Calculated properties

ZrO2 (space group P42/nmc), (100) surface, 3.6 Å film
functional: DFT (PBE)
mean distance to the nearest neighbour: 1.995 Å
distance between the film's outermost nuclei: 1.892 Å
shortest distance between two atoms: 1.994 Å